- OH-terminated wz-CoO(0001), 5.7 bridge-bonded OH per nm², a model for cobalt's native oxide, H2 adsorbed on a full inhibitor layer of bis(dimethylamino)dimethylsilane (bound by SiMe2(NMe2)2 + H* → SiC4H12N* + C2H7N; 2.8 per nm²), 1.40 nm² periodic slab model: r²SCAN+rVV10 shortest distance from the molecule's H to the surface's H 2.62 Å, net Bader charge of the adsorbed molecule 0.00 e
- bare Pt(111), H2O adsorbed on a full inhibitor layer of 3-hexyne (bound by hexyne → C6H9* + ½ H2; 3.0 per nm²), 1.67 nm² cell: r²SCAN+rVV10 shortest distance from the molecule's H to the surface's H 1.94 Å, net Bader charge of the adsorbed molecule -0.01 e
- bare tungsten(110), H2O adsorbed on a full inhibitor layer of trimethylamine (bound by NMe3 → C3H8N* + ½ H2; 3.4 per nm²), 1.48 nm² periodic slab model: r²SCAN+rVV10 shortest distance from the molecule's H to the surface's H 2.03 Å, net Bader charge of the adsorbed molecule -0.05 e
- 4H-SiC(0001), with one H on each top Si atom, tetrakis(tert-butoxo)hafnium adsorbed, 1.56 nm² cell: r²SCAN+rVV10 (remark: on the hexagonally stacked one of this polytype's two terraces) shortest distance from the molecule's H to the surface's H 2.51 Å, net Bader charge of the adsorbed molecule -0.02 e
- TiN(111), with a full layer of O in the places of the next N, and H on one O in three, carrying the product of O-H* + RuCpEt(CO)2 → O-RuEt(CO)2* + CpH, H2 adsorbed, 0.93 nm² periodic slab model: r²SCAN+rVV10 (remark: the precursor's own reaction is doubtful) shortest distance from the molecule's H to the surface's H 2.20 Å, net Bader charge of the adsorbed molecule 0.01 e